Calculated properties

an isolated pair of neutral Br and Kr atoms, lowest electronic state found / scalar-relativistic r2SCAN / HOMO energy at 0.7 Å: -3.43 eV / HOMO energy at 0.8 Å: -2.75 eV / HOMO energy at 0.9 Å: -2.13 eV / HOMO energy at 1 Å: -1.57 eV / HOMO energy at 1.1 Å: -2.32 eV / HOMO energy at 1.2 Å: -2.25 eV
pair of neutral Tc and Bi atoms in vacuum, lowest electronic state found / scalar-relativistic r2SCAN / HOMO energy at 0.4 Å: -3.97 eV / HOMO energy at 0.45 Å: -3.82 eV / HOMO energy at 0.5 Å: -5.16 eV / HOMO energy at 0.6 Å: -4.22 eV / HOMO energy at 0.7 Å: -4.36 eV / HOMO energy at 0.8 Å: -4.42 eV